Simulation summary

PBEsol gives AlGaPAs (#160) (+0.5% equibiaxial strain in (11-20)) (remark: doubtful) a total (electronic + ionic) dielectric constant of 12.7.